Task: estimate the RPA@r²SCAN result for monoclinic Ge3 Si5 in #8.
Answer: mixing energy relative to Si and Ge in the P63/mmc structure 1.487 meV per atom

Q: What does RPA@r²SCAN give for wurtzite SiGe in #186?
A: The mixing energy relative to Si and Ge in the P63/mmc structure is 5.671 meV per atom.